First-principles data

Calculations on TlGeVO5 in C2/c, No. 15 with PBE+U yield a V/N of 13.0 Å3/atom.
With PET-MAD-S 1.6 (machine-learned potential), we obtain for LiTlGe in P63mc, No. 186 a V/N of 22.2 Å3/atom.
Calculations on α-Al2S3 ((0001) biaxial strain, ε = -1%) with GGA-PBE yield a V/N of 21.7 Å3/atom.
Calculations on Ca3AsSb in Pm-3m, No. 221 with GGA-PBEsol yield a V/N of 31.9 Å3/atom.